First-principles data

PET-OMat-S (machine-learned potential) gives Al11In (Amm2) a formation energy from the elements of 0.07 eV per atom.

PBE+U gives Li2Mn2Ge2O7 (Ama2) a formation energy from the elements of -2.13 eV per atom.